First-principles data

Al2Tl4MgCa2 in C2/m; r²SCAN+rVV10 (remark: doubtful: the cell and its end members may not have kept one structure); ΔH_mix relative to Ca3Tl4Al2 (C2/m) and Mg3Tl4Al2 (C2/m): -17.35 meV/atom